Calculated properties

formula & space group & system & theory & remark & result \\
\hline
uncovered (110) face of molybdenum & - & band of the antisymmetric Ta-Cl stretch of Cl bonded to Mo and Ta (mixed with the symmetric Mo-Cl stretch of Cl bonded to three Mo; one mode per cell) at the reacting site after the step TaCl5 → TaCl4* + Cl*, 1.1 nm² supercell & rev-vdW-DF2 & the product may have lower forms & mean bond distance of the stretching bonds 2.425 angstrom \\
amorphous-phase In$_{2}$O$_{3}$ & - & O atom (bonded to 3 In at 2.04 to 2.09 Å), melt-quench model no. 5, without defects & DFT-r2SCAN & such values missed their lab check; a learned potential made the glass & ¹⁷O quadrupolar coupling constant C_Q 4.92 MHz; electric-field-gradient (EFG) asymmetry η 0.30 \\
hydroxylated (-111) surface of monoclinic HfO$_{2}$ with 2.3 terminal and 2.3 bridging OH groups per nm² & - & surface Hf atom (bonded to 7 O, and to N of the adsorbate; 1.9 Å below the adsorbate-free surface's top heavy atom) beside reacted W(NtBu)2(NMe2)2 (turned into C12H31N4OW (with OH from the slab, on Hf and O)), areal coverage of 0.57 per square nanometer & PBEsol ΔSCF on r²SCAN+rVV10 geometries & its lab check passed, but had no case like this; other products may be lower; less sure for a transition metal in a compound & XPS chemical shift of Hf 4f7/2 from the substrate component 0.12 eV \\
a-InGaO (In:Ga = 1:2) & - & O atom (bonded to 2 In and 1 Ga at 1.80 to 2.20 Å), melt-quench model no. 4, without defects & HSE06 on r²SCAN geometries & such values missed their lab check; a learned potential made the glass & ¹⁷O quadrupolar coupling constant C_Q 3.43 MHz \\
α-quartz SiO2 & P3221 & S on O's site next to a vacancy of Si, charge 0, C1 symmetry & DFT-r2SCAN & the defect's name may not fit its relaxed structure & average distance between the defect S atom and 2 neighboring O atoms 1.609 angstrom; net integrated spin magnetization 0 Bohr magnetons \\
bare WC(0001), ending in W & - & ordered monolayer of the carboxylic acid C19H38O2 (R-COOH → RCOO* + ½ H2, R = octadecyl), grafting density 5.47 molecules/nm², 2 per simulation cell & optB88-vdW on rev-vdW-DF2 geometries & this kind of calculation missed its lab check; such changes were mostly too negative; noisy by about 0.05 eV; a carboxylate has bent over, and binds through its carbon too & ΔΦ -1.14 eV \\
P at the Σ9 (114)[1-10] symmetric tilt grain boundary in fcc Rh & - & replacing Rh, 0.82 solute atoms per nm² & DFT-r2SCAN & - & nearest-neighbor P-Rh distance (shortest) 2.30 angstrom; Bader partial charge on the P solute 0.13 e; additional expansion perpendicular to the boundary plane vs. the clean boundary 0.03 angstrom \\
vitreous As$_{2}$Se$_{3}$ & - & reaction As-Se + H2 → As-H + H-Se of one molecule with one As-Se bond, at one 2.46 Å bond picked as typical, with the attacked As bonded to 3 Se, and the leaving Se to 1 Se and 1 As at an angle of 108° to the bond, in the product & r²SCAN+rVV10 & a learned potential made the glass & net atomic charge on the attacked As (Bader) 0.62 e; AIM charge on the departing selenium atom 0.07 e; Bader charge q of the attacking H from the incoming molecule -0.21 e; q$_{Bader}$(transferred H) -0.04 e \\
rhenium (Re) & P6$_{3}$/mmc & Zr dissolved & RPBE on r²SCAN geometries & the same calculation in r2SCAN missed its lab check on differences between solutes & activation energy for vacancy-mediated diffusion at equilibrium, referenced to the most stable site 4.14 eV \\
4H-silicon carbide & P6$_{3}$mc & vanadium atom occupying a Si lattice site complexed with a C vacancy, on h-site C and h-site Si, spin moment 1 μB for charge +2 and 2 μB for charge +1, metastable state at charge +2 & DD-r²SCAN & - & ε(+2/+1) − E$_{v}$ 0.20 eV; E$_{c}$ − ε(+2/+1) 3.30 eV \\
oxidation of the In–As bond in the InAs cluster model In(OH)$_{2}$(H$_{2}$O)-AsH$_{2}$ by H$_{2}$O$_{2}$ in aqueous solution & - & explicit solvation by 4 extra waters, 1 molar etchant, oxidation in more than one elementary step & ωB97M-V/SMD//B3LYP-D4 & this method missed its lab check; the vibrations don't confirm a saddle; includes the metal's uptake of water; the metal may hold too few waters & TS3 electronic energy (In-As bond breaks, vs. free reactants) -337.1 kJ/mol \\
aqueous conversion of [Sn(C2H3O2)(OH)(H2O)] (distorted trigonal pyramidal, singlet, ligand bound by 1 carboxyl O) to [Sn(C2H3O2)(OH)(H2O)] (seesaw, singlet, ligand bound by 2 carboxyl O) & - & ligand, in any protonation state: acetate & r²SCAN-D4/SMD//B3LYP-D4 with no outer waters & not checked against measurements & standard Gibbs energy change (ΔG°, 25 °C) -0.6 kJ/mol \\
Pt(111)-mediated conversion of the BOC(CH$_{3}$)(CHC(CH$_{3}$)(O)) adsorbate to acetylacetonate and B adspecies & - & acac: acetylacetonate & rev-vdW-DF2 & not checked against measurements & ΔE of reaction with adsorbates at infinite separation 1.41 eV \\
a Si dangling bond (backed by one Ge, one O and one Si) near the interface of HfO2/SiO2 on Si0.5Ge0.5(001) strained to Si & - & 0.7 Å into the Si0.5Ge0.5 from interface 1, the upper (001) face of Si0.5Ge0.5 against SiO2, total charge 0, reaction: Si• + HCl → Si-Cl + H & r²SCAN+rVV10 & one path at one site in one model; not checked against measurements & energy of the separated products relative to the separated reactants 0.39 eV \\
β-Ga$_{2}$O$_{3}$ (010) surface without adsorbates & - & surface Ga atom (bonded to 5 O; 1.7 Å below the adsorbate-free surface's top heavy atom) beside reacted SiCl4 (split into Cl2Si (on O) and 2 × Cl (on Ga)), areal coverage of 0.73 per square nanometer & r²SCAN on r²SCAN+rVV10 geometries & the surface is metastable, as it has a lower form; other products may be lower & atoms-in-molecules (AIM) charge on Ga in the ground state 1.95 e; q$_{Bader}$(Ga) with the core hole (hole charge included) 2.32 e \\
a-In–Ga–Zn–O with cation ratio In:Ga:Zn = 1:4:1 & - & In atom (bonded to 5 O; 3.98 Å from the defect) at an O vacancy (charge +2; the missing O was bonded to 1 In and 2 Ga; nearest metals Ga at 2.6 Å, In at 2.6 Å, Ga at 2.8 Å, Ga at 3.0 Å and Ga at 3.2 Å) & LAK on r²SCAN geometries & such values missed their lab check, which had only other elements; a learned potential made the glass; the sign means little, as η is near 1 & C_Q(¹¹⁵In) 66 MHz \\
gas-phase abstraction reaction of F atoms with AlH(CH$_{3}$)$_{2}$ to give AlH(CH$_{2}$)(CH$_{3}$) and HF & - & - & CCSD(T)//ωB97X-D3(BJ) & - & ΔH$_{r}$(T = 298 K) -158.5 kJ/mol \\
Ge–H bond of GeH$_{2}$(SiH$_{3}$)–H, a SiGe cluster model, cleaved by OH⁻ with N(CH$_{3}$)$_{4}$⁺ in water & - & direct mechanism with no adduct intermediate, 3 additional explicit waters, preformed etchant complex at 1 mol/L & PBE0-D3(BJ)/SMD//B3LYP-D4 & this method missed its lab check; in ωB97M-V/SMD it lies below a neighboring minimum, so is no barrier from that side & Gibbs free energy change from the isolated reactants to the second transition state (hydrogen transfer) at 25 °C 99.4 kJ/mol \\
HF-mediated oxidation of the Ge-H linkage of cluster GeH(SiH$_{3}$)$_{2}$-H (SiGe model) by peracetic acid in H2O & - & extra explicit H2O: 3, etchant: 1 M and preassociated, oxidation: single-step & LC-ωPBE-D3(BJ)/SMD//B3LYP-D4 & this method missed its lab check; B3LYP-D4 and ωB97M-V disagree, so the saddle may be misplaced; ωB97M-V's barriers for Ge and SiGe are far above those from measured etch rates & Gibbs free energy of activation ΔG‡ at 25 °C for the greatest climb from the reactants or any previously reached minimum 144.2 kJ/mol; log10 of the pseudo-first-order Eyring rate constant per bond in s⁻¹ at 25 °C and 1 mol/L preassociated etchant -12.5 \\
Ga dangling bond (backed by two As and one O) with added SH near the interface of Al2O3 on cation-terminated In0.5Ga0.5As(001) & - & depth 0.4 Å in In$_{0.5}$Ga$_{0.5}$As from interface 1, upper cation-terminated In$_{0.5}$Ga$_{0.5}$As(001)/Al$_{2}$O$_{3}$ interface & HISS & one site in one model; the site was built around H, so may be tight; a lower structure may be missing; not checked against measurements & BE relative to a free SH radical (positive = bound), charge state 0 initial and final 3.06 eV; energy released on binding a free SH radical, E$_{F}$ at the VBM of In$_{0.5}$Ga$_{0.5}$As 2.06 eV; SH-radical binding energy, positive if bound, Fermi level at the gap center of In$_{0.5}$Ga$_{0.5}$As 2.47 eV; binding energy relative to the gas-phase SH radical (positive when bound), Fermi energy at the CBM of In$_{0.5}$Ga$_{0.5}$As 2.89 eV \\
β-Si3N4(0001) with 6.0 NH2 and 6.0 NH per nm² & - & band of the less bonded N-H stretch of hydrogen-bonded NH2 bonded to Hf and Si (one mode per cell) at the reacting site after the step N-H* + HfCl4 → N-HfCl3* + HCl, 1.5 nm² cell & DFT-PBEsol & the product may have lower forms & mean bond distance of the stretching bonds 1.029 angstrom \\
HfZrO4 & Pc & Ga on Hf's site next to N on O's site, polar orthorhombic phase, Hf and Zr in alternate (001) planes, charge +1, spin 1/2, on the O site with 2 Hf and 1 Zr at a mean 2.11 Å, about C1 symmetry, nucleus: O with 2 Zr at 1.97 to 2.04 Å, 2.79 Å from the atom with the most spin & DFT-HSE06 & - & isotropic ¹⁷O hyperfine constant A$_{iso}$ -5.54 MHz; ¹⁷O dipolar hyperfine coupling T (A∥ = a$_{iso}$ + 2T) -3.15 MHz; ¹⁷O quadrupolar coupling constant C$_{Q}$ -1.04 MHz; EFG asymmetry (V$_{xx}$ − V$_{yy}$)/V$_{zz}$ 0.79; N↑ − N↓ in the atom's Voronoi cell 0.017 electrons; s-projected spin magnetization within the atom's PAW sphere 0.001 electrons \\
otherwise adsorbate-free Ge(001)-(2×1) & - & reaction I* + H* → HI(g) (recombinative desorption) at the two atoms of one dimer (Ge-I and Sn-H), surface cell area 2.56 nm² & r²SCAN+rVV10 & - & zero-point correction to the activation barrier -0.04 eV; ΔZPE of reaction (to separated products) -0.05 eV \\
thermal atomic layer deposition of W on W(110) using W((CH$_{3}$)$_{3}$CN)2(N(CH$_{3}$)$_{2}$)2 followed by H$_{2}$O$_{2}$ & - & doses: 10 Pa for 2 s then 100 Pa for 10 s, with 5 s purges & a mean-field microkinetic model on rev-vdW-DF2 (worse than guessing on published processes) & this model missed its lab check; the model has no sink for the precursor's carbon, so any that stays limits growth; saturation is unsure, as dense layers rebuild the surface; no growth of W, with solid W17O47 favoured; that may be false, as this functional puts deposition too far uphill & net W growth per cycle at 100 °C 0.00 atoms/nm²; net W growth per cycle at 200 °C 0.00 atoms/nm²; net W growth per cycle at 300 °C 0.00 atoms/nm²; net W growth per cycle at 400 °C 0.00 atoms/nm² \\
the reaction Ni(Me-amd)2(g) → Ni(s) + CH3NC(CH3)NCH2(g) + CH3CHNCH3(g) + HCN(g) + H2(g) & - & Me-amd: N,N'-dimethylacetamidinate & RPBE//rev-vdW-DF2 & this method missed its lab check, putting depositions too far uphill & reaction energy (electronic) 1.70 eV; reaction free energy at 200 °C with each gas at 1 bar -0.82 eV; reaction free energy at 300 °C with each gas at 1 bar -1.26 eV; reaction free energy at 400 °C with each gas at 1 bar -1.71 eV \\
rutile-structured SnO$_{2}$(110) after surface fluorination to 9.3 F/nm² & - & ligand transfer F* + AlCl2(CH3) → Cl* + AlFCl(CH3), which hands Cl to a top Sn atom (originally bonded to 5 O and 1 F), surface unit cell of 1.29 nm² & RPBE//r²SCAN+rVV10 & r2SCAN+rVV10 missed its lab check on barriers; a lower path may exist; sensitive to the slab's thickness & energy barrier from the adsorbed state 0.18 eV; transition state energy with respect to the separated reactants 0.05 eV; E$_{TS}$ − E$_{products}$(ads) 0.37 eV \\
Si(001)/nitrided SiO$_{2}$/HfO$_{2}$ stack & - & model's 2 Hf atoms bonded to five O in the amorphous HfO2 in a stack & PBEsol on HSE06 geometries & atoms' shifts narrowly missed their lab check; one small model of the interface; the frozen core made Hf's shifts 21% too large in test molecules & average Hf 4f binding-energy shift in the initial-state approximation, referenced to the mean of the hafnium atoms inside the amorphous HfO$_{2}$ -0.09 eV; lowest initial-state Hf 4f BE shift with respect to the average line position inside the a-HfO$_{2}$ -0.35 eV; highest initial-state Hf 4f CLS from the average line in the interior of the amorphous HfO$_{2}$ 0.18 eV \\
a-In–Ga–Zn–O with cation ratio In:Ga:Zn = 1:1:4 & - & Zn atom (neighbours O at 1.92, 1.95, 1.99 and 2.12 Å; nearest metal Ga at 2.87 Å; 2.28 Å from the defect) at an O vacancy with one H 2.2 Å away (charge 0; as H on metal; the missing O was bonded to 4 Zn; the metals nearest to the vacant site are Zn at 1.5 Å, Zn at 2.3 Å, Zn at 2.9 Å, Zn at 3.1 Å and Zn at 3.2 Å) & LAK on r²SCAN geometries & not checked against measurements; a learned potential made the glass; it may ionize in a larger cell; the isotropic part lacks core polarization; this form is never the stable one in HSE06 & zinc-67 isotropic hyperfine constant 8.6 MHz; smallest-magnitude principal value of the ⁶⁷Zn hyperfine tensor 6.3 MHz; principal ⁶⁷Zn HFCC (middle in magnitude) 6.9 MHz; largest-magnitude ⁶⁷Zn A-tensor principal component 12.7 MHz \\
periclase (magnesium oxide) & - & Hg atom occupying a Mg lattice site, total magnetic moment 1 μB for q = -1 and 0 μB for q = -2 & DD-r²SCAN + one-dimensional multiphonon theory with HSE06 coupling & such values missed their lab check badly, and real capture can be far faster & direct nonradiative multiphonon electron capture cross section at T = 300 K, initial charge state -1 1.2e-15 cm² \\
amorphous In-Ga-Zn oxide (In:Ga:Zn = 2:3:1) & - & O atom (of a hydroxyl; neighbours In at 2.20 Å (which has 6 O), In at 2.22 Å (6 O); H at 0.974 Å; 0.97 Å from the defect) at interstitial H (charge +1; as a hydroxyl; nearest metals Ga at 2.6 Å, In at 2.7 Å, In at 2.7 Å, Zn at 3.2 Å and Ga at 3.2 Å) & DFT-r2SCAN & such values missed their lab check; a learned potential made the glass; includes a lasting rearrangement of the glass; the sign means little, as η is near 1 & ¹⁷O quadrupolar coupling constant C_Q -5.95 MHz; electric-field-gradient (EFG) asymmetry η 0.91 \\
gaseous ReS & - & name: rhenium monosulfide & G0W0@ωB97X-D3(BJ)//ωB97X-D3(BJ) & not checked against measurements; a ground state's spin is unsure & E$_{B}$ of occupied level 7 (numbered from the HOMO, degenerate levels grouped) 11.5 eV; E$_{B}$ of occupied level 8 (numbered from the HOMO, degenerate levels grouped) 19.7 eV; E$_{B}$ of occupied level 9 (numbered from the HOMO, degenerate levels grouped) 20.3 eV \\
bare NiSi(010), in the setting Pnma, whose b is the shortest axis & - & surface Ni atom (bonded to H and 5 Si, and to Si of the adsorbate; 0.2 Å above the adsorbate-free surface's top heavy atom) beside intact adsorbed SiH3(NMe2), coverage 0.89 per nm² & RPBE ΔSCF on r²SCAN+rVV10 geometries & its lab check passed, but had no case like this; the thin slab distorts; the surface is metastable, as it has a lower form & XPS chemical shift of Ni 2p3/2 from the substrate component -0.42 eV \\